YNi2Al3 (P6/mmm), -3% (11-20) biaxial strain
functional: DFT-PBEsol
(11-20) out-of-plane strain: 2.338 %

Al2PBi (R3m), -0.75% (11-20) biaxial strain
functional: DFT-PBE
(11-20) out-of-plane strain: 0.497 %

HfTaNi6 (P-6m2), +1% (11-20) biaxial strain
functional: DFT-PBEsol
(11-20) out-of-plane strain: -0.747 %

Ti2CO (R-3m), -1% (11-20) biaxial strain
functional: DFT-PBEsol
(11-20) out-of-plane strain: 0.636 %

Cd2Zn6S5Se3 (P3m1), +1% (11-20) biaxial strain
functional: DFT-PBEsol
(11-20) out-of-plane strain: -0.901 %

CrN (P-6m2), +1.2% (11-20) biaxial strain
functional: DFT-PBE
(11-20) out-of-plane strain: -0.545 %

SnSi2Ge3 (P3m1), -2.4% (11-20) biaxial strain
functional: DFT-PBE
(11-20) out-of-plane strain: 1.539 %

wurtzite CdTe, -1% (11-20) biaxial strain
functional: DFT-PBEsol
(11-20) out-of-plane strain: 1.075 %

ZrMoN2 (P-3m1), +3% (11-20) biaxial strain
functional: DFT-PBEsol
(11-20) out-of-plane strain: -2.032 %

TiMo3CN3 (P3m1), -0.75% (11-20) biaxial strain
functional: DFT-r2SCAN
(11-20) out-of-plane strain: 0.505 %

GaInAsBi (P3m1), +2% (11-20) biaxial strain
functional: DFT (LDA)
(11-20) out-of-plane strain: -1.376 %

wurtzite ZnS, -3.6% (11-20) biaxial strain
functional: DFT-PBE
(11-20) out-of-plane strain: 3.302 %

GaAl2As3 (P3m1), -2% (11-20) biaxial strain
functional: DFT-r2SCAN
(11-20) out-of-plane strain: 1.223 %

ordered Ga0.5Al1.5O3 (R3), -0.75% (11-20) biaxial strain
functional: DFT-PBEsol
(11-20) out-of-plane strain: 0.483 %

beta-tridymite SiO2 (P6_3/mmc), -1% (11-20) biaxial strain
functional: DFT-PBE
(11-20) out-of-plane strain: 1.001 %

CdSnO3 (R32), -1.5% (11-20) biaxial strain
functional: DFT-PBE
(11-20) out-of-plane strain: 1.494 %